DFT results

## MgCr4Te8 [#166]
MACE-MPA-0 (machine-learned potential) results
bulk modulus: 32 GPa

## BiSc2Ga3N6 [#156]
PET-MAD-S 1.6 (machine-learned potential) results
remark: without LO-TO splitting
highest optical phonon frequency at Γ: 641 1/cm

## InGa5Te6, isolated sheet, in-plane εxx = εyy = +2.4%
PBE0@PBE results
calculated band gap Eg: 2.6 eV

## InGaNAs [Pmm2]
SCAN results
calculated band gap Eg: 0.0 eV

## SrBeO2 [#63]
r2SCAN+D4 results
CBM effective mass: 0.53 m₀

## zinc-blende SiGe [F-43m], -1.5% biaxial strain in the (001) plane
GFN1-xTB (tight binding) results
total energy per atom referenced to zero strain: 3.884 meV per atom
average in-plane stress (tensile positive): -1.822 GPa

## Cs4PdNiBi4 [C2/m]
HSE06 results
calculated band gap Eg: 0.9 eV

## AgNbO3 [R3c]
RPBE results
remark: doubtful: it includes the strain energy of another functional's geometry
relative energy vs. the Pm-3m polymorph: -19.76 meV per atom